{"compound": "LaGaTiO5", "space_group": "C2/c", "system": "electrons", "method": "HSE06 with spin–orbit coupling", "thermoelectric power at 900 K and a carrier density of 1e+18 cm⁻³ [uV/K]": -803, "thermoelectric power at 900 K and a carrier density of 1e+19 cm⁻³ [uV/K]": -605, "thermoelectric power at 900 K and a carrier density of 1e+20 cm⁻³ [uV/K]": -409, "thermoelectric power at 900 K and a carrier density of 1e+21 cm⁻³ [uV/K]": -224}